DFT results

crystal; symmetry; case; functional; remark; principal ¹⁷⁷Hf hyperfine value (smallest in size) [MHz]; principal ¹⁷⁷Hf hyperfine value (middle in size) [MHz]; principal ¹⁷⁷Hf hyperfine value (largest in size) [MHz]
monoclinic HfO2; P21/c; Lu at the Hf position, charge 0, spin 1/2, about C1 symmetry, nucleus: Hf with 7 O at 2.04 to 2.20 Å, 2.11 Å from the atom with the most spin; HSE06; "a lower, rearranged state exists; the isotropic part lacks core polarization"; -18.5; -19.8; -21.5